Computed values

VO(SO4)·6H2O (space group P-1) by r2SCAN+U+rVV10 => magnetic moment on the vanadium atom 0.73 μB